DFT results

crystal & space group & theory & calculated energy band gap [eV] \\
\hline
PtTiCuAl & No. 131 & HSE06 & 0.00 \\
Ni4AuAl3 & No. 123 & OFR2 & 0.00 \\
NbNiAl2 & Pmmn & HSE06 & 0.00 \\
Mo3Cu & No. 223 & LDA+SOC & 0.00 \\